{"formula": "α-cristobalite SiO2(101) surface with 4.9 single silanol groups per nm²", "case": "band of the antisymmetric Mo-Cl stretch of Cl bonded to Mo (the higher in wavenumber of 2 such; one mode per cell) at the reacting site after the step O-MoCl4* + SiH4 → O-MoHCl3* + SiH3Cl (earlier: MoCl5 binds at O-H and loses Cl as HCl), 1.6 nm² supercell", "xc": "DFT-PBEsol", "remark": "not checked against measurements; the product may have lower forms; less sure, as it couples to atoms that were held", "IR intensity per cell with the field normal to the surface [km/mol]": 0.0}